Simulation summary

r2SCAN + T-matrix and Boltzmann transport gives C on As's site in cubic BAs in F-43m (charge -1, no free-carrier scattering, 1e20 defects/cm³) (remark: this method missed its lab check on dopants that give free carriers) a lattice thermal conductivity at 300 K with defect scattering from the mass difference only of 228 W m-1 K-1 and a phonon thermal conductivity at 300 K with defect-induced force-constant changes but no mass difference of 348 W m-1 K-1.